{"compound": "Ca3 In3 Ir1 Sn2", "space_group": "P-62m", "method": "r²SCAN", "imaginary part of the interband dielectric function at 3 eV": 13, "imaginary part of the interband dielectric function at 5 eV": 5.7}
{"compound": "Hf1 V1 W1", "space_group": "Imma", "method": "r²SCAN", "imaginary part of the interband dielectric function at 0.5 eV": 70, "imaginary part of the interband dielectric function at 0.75 eV": 54, "imaginary part of the interband dielectric function at 1 eV": 40, "imaginary part of the interband dielectric function at 1.25 eV": 35, "imaginary part of the interband dielectric function at 1.5 eV": 27, "imaginary part of the interband dielectric function at 2 eV": 34}
{"compound": "Ir1 V9", "space_group": "C2/m", "method": "r²SCAN", "imaginary part of the interband dielectric function at 3 eV": 25, "imaginary part of the interband dielectric function at 5 eV": 8.9}
{"compound": "Na1 Pd6 Si4", "space_group": "P-6m2", "method": "r²SCAN", "imaginary part of the interband dielectric function at 0.5 eV": 56, "imaginary part of the interband dielectric function at 0.75 eV": 47, "imaginary part of the interband dielectric function at 1 eV": 54, "imaginary part of the interband dielectric function at 1.25 eV": 34, "imaginary part of the interband dielectric function at 1.5 eV": 20, "imaginary part of the interband dielectric function at 2 eV": 14}
{"compound": "Ca4Pd2Ag5", "space_group": "P2/m", "method": "r²SCAN", "imaginary part of the interband dielectric function at 0.5 eV": 37, "imaginary part of the interband dielectric function at 0.75 eV": 25, "imaginary part of the interband dielectric function at 1 eV": 16, "imaginary part of the interband dielectric function at 1.25 eV": 17, "imaginary part of the interband dielectric function at 1.5 eV": 15, "imaginary part of the interband dielectric function at 2 eV": 11}
{"compound": "C15 ErPt₂", "method": "r²SCAN", "imaginary part of the interband dielectric function at 3 eV": 14, "imaginary part of the interband dielectric function at 5 eV": 6.1}
{"compound": "Nb1 O6 Sr2 Zr1", "space_group": "Fm-3m", "method": "r²SCAN", "imaginary part of the interband dielectric function at 0.5 eV": 0.46, "imaginary part of the interband dielectric function at 0.75 eV": 0.12, "imaginary part of the interband dielectric function at 1 eV": 0.04, "imaginary part of the interband dielectric function at 1.25 eV": 0.02, "imaginary part of the interband dielectric function at 1.5 eV": 0.01, "imaginary part of the interband dielectric function at 2 eV": 0.00}
{"compound": "Pt1 Sb1 Ta6", "space_group": "Pm-3", "method": "r²SCAN", "imaginary part of the interband dielectric function at 0.5 eV": 72, "imaginary part of the interband dielectric function at 0.75 eV": 42, "imaginary part of the interband dielectric function at 1 eV": 37, "imaginary part of the interband dielectric function at 1.25 eV": 39, "imaginary part of the interband dielectric function at 1.5 eV": 34, "imaginary part of the interband dielectric function at 2 eV": 37}
{"compound": "In1 Ti3", "space_group": "I4/mmm", "method": "r²SCAN", "imaginary part of the interband dielectric function at 3 eV": 15, "imaginary part of the interband dielectric function at 5 eV": 6.3}
{"compound": "Hf1 Ni2 Sb1", "space_group": "P6₃/mmc", "method": "r²SCAN", "imaginary part of the interband dielectric function at 0.5 eV": 11, "imaginary part of the interband dielectric function at 0.75 eV": 11, "imaginary part of the interband dielectric function at 1 eV": 35, "imaginary part of the interband dielectric function at 1.25 eV": 20, "imaginary part of the interband dielectric function at 1.5 eV": 17, "imaginary part of the interband dielectric function at 2 eV": 18}
{"compound": "B1 Se3 Te3 Y8", "space_group": "R-3m", "method": "r²SCAN+rVV10", "imaginary part of the interband dielectric function at 0.5 eV": 23, "imaginary part of the interband dielectric function at 0.75 eV": 18, "imaginary part of the interband dielectric function at 1 eV": 13, "imaginary part of the interband dielectric function at 1.25 eV": 12, "imaginary part of the interband dielectric function at 1.5 eV": 12, "imaginary part of the interband dielectric function at 2 eV": 7.0}
{"compound": "In6 Pd1 Sn2", "space_group": "Amm2", "method": "r²SCAN", "imaginary part of the interband dielectric function at 3 eV": 8.7, "imaginary part of the interband dielectric function at 5 eV": 3.0}
{"compound": "C2 Mg1 Sc4 Te1", "space_group": "P-6m2", "method": "r²SCAN", "imaginary part of the interband dielectric function at 0.5 eV": 48, "imaginary part of the interband dielectric function at 0.75 eV": 50, "imaginary part of the interband dielectric function at 1 eV": 28, "imaginary part of the interband dielectric function at 1.25 eV": 11, "imaginary part of the interband dielectric function at 1.5 eV": 5.7, "imaginary part of the interband dielectric function at 2 eV": 10}
{"compound": "Ge2 Sn1 Y1", "space_group": "P4/mmm", "method": "r²SCAN", "imaginary part of the interband dielectric function at 0.5 eV": 93, "imaginary part of the interband dielectric function at 0.75 eV": 88, "imaginary part of the interband dielectric function at 1 eV": 50, "imaginary part of the interband dielectric function at 1.25 eV": 33, "imaginary part of the interband dielectric function at 1.5 eV": 28, "imaginary part of the interband dielectric function at 2 eV": 23}
{"compound": "Zr3CoB7", "space_group": "Cmcm", "method": "r²SCAN", "imaginary part of the interband dielectric function at 3 eV": 14, "imaginary part of the interband dielectric function at 5 eV": 9.6}
{"compound": "N6 Ti1 Y5", "space_group": "C2/m", "method": "r²SCAN", "imaginary part of the interband dielectric function at 0.5 eV": 11, "imaginary part of the interband dielectric function at 0.75 eV": 2.9, "imaginary part of the interband dielectric function at 1 eV": 1.1, "imaginary part of the interband dielectric function at 1.25 eV": 0.42, "imaginary part of the interband dielectric function at 1.5 eV": 0.24, "imaginary part of the interband dielectric function at 2 eV": 1.5}